Computed values

When PS₂ [P3̄m1] is calculated with rev-vdW-DF2, the compression modulus is 46 GPa.
We ran B3LYP on gold scandium oxide (AuScO₂) [R3̄m] and found that its compression modulus is 139 GPa.
When Ga₃Al₅N₇P [P3m1] is calculated with DFT-r2SCAN, the enthalpy of formation is -1.07 eV atom⁻¹.
Measurements on ScAs (NaCl structure, Fm-3m) find a formation enthalpy of -65.2 kcal/mol. We ran OFR2 on ScAs [P63/mmc] and found that its enthalpy of formation is -1.43 eV atom⁻¹.
When Cd₂Zn₄S₅Te [P3] (-4.5% biaxial strain in the (0001) plane) is calculated with evGW0@r2SCAN, the computed electronic band gap is 2.82 eV.
We ran MACE-MPA-0 (machine-learned potential) on tungsten chromium oxide (W₃CrO₁₂) [Cm] (+1% biaxial strain in the (001) plane) and found that its V/N is 14.4 Å^3/atom.
We ran r2SCAN0 on In2GaAl2N5 [I-4m2] and found that its computed minimum vertical band gap is 3.065 eV.
When ZnSnGePAs [P1] (+2% biaxial strain in the (001) plane) is calculated with DFT-PBEsol, the energy relative to the unstrained structure is 6.554 meV per atom and the ⟨σ∥⟩ (tension positive) is 2.360 GPa.